According to DFT (PBE), rutile IrO₂ has a density of states N(E) averaged over approximately EF ± 0.2 eV of 0.476 states/eV per atom. According to DFT (PBEsol), Hf1 O4 S4 Ti1 Zr2 (space group C2, #5) has a mass per unit volume of 4.738 g/cm3, an average nearest-neighbor distance ⟨dNN⟩ of 2.094 Å, a cell parameter a of 7.140 Å, a lattice parameter b of 11.73 Å, a c lattice constant of 5.063 Å and a lattice angle β of the conventional cell of 96.61 degrees. At the DFT (PBEsol) level, a (11-20) slab of indium gallium magnesium oxide InGaMgO₄ (space group R3m, #160) (8.4 Å film) shows an average nearest-neighbor distance ⟨dNN⟩ of 1.956 Å, a geometric slab thickness excluding atomic radii of 6.925 Å and a closest atom–atom distance of 1.849 Å. According to DFT (r2SCAN), a (001) slab of scandium tantalum niobium oxide Sc₂TaNbO₈ (space group Immm, #71) (6.8 Å film) has an IP of 7.3 eV. According to DFT (PBEsol), Al replacing Hg (Al(Hg)) in mercury indium selenide HgIn₂Se₄ (space group I-4, #82) (1 in 5) has a cell parameter a of 5.818 Å, a c lattice constant of 11.63 Å, an average distance from the dopant site to its 4 nearest neighbors of 2.426 Å and a relative change in volume per atom of -0.062 %. According to DFT (PBEsol), As1 Si1 Ta1 (space group P4/nmm, #129) has a density of states N(E) averaged over approximately EF ± 0.4 eV of 0.244 states/eV per atom. According to DFT (r2SCAN), the (10-10) surface of TaCr2 (space group P63/mmc) (12.6 Å film) (remark: doubtful: it includes the strain energy of another functional's geometry) has a specific surface energy of 3.5 J/m2. At the DFT (PBE) level, a (001) film of Cd (about 11 Å thick, with Ag for the outermost Cd) shows an average nearest-neighbor distance ⟨dNN⟩ of 2.937 Å, a geometric thickness (center to center of the outermost atoms) of 7.912 Å and a nearest-neighbor distance between a substituted site and the rest of the film of 2.894 Å. According to DFT (PBEsol), spinel Fe₂GaO₄ has a mean atomic volume of 10 Å^3/atom. At the PBE+D3(BJ) level, a neutral Se vacancy (V(Se)) (site 3 of 4) in niobium molybdenum selenide NbMo₃Se₈ (space group Pmm2, #25) (24-atom cell) shows a density of states N(E) averaged over approximately EF ± 0.4 eV of 0.383 states/eV per atom. According to LAK, a neutral N vacancy (V(N)) in CuAu-ordered GaAlN₂ (32-atom cell) has a net spin magnetic moment per cell of 1 μB and a largest single-site spin moment (m_max) of 0.167 μB. According to DFT (PBEsol), a (11-20) slab of rhombohedral LaGaO₃ (5.5 Å film) has an electron affinity χ of 3.0 eV.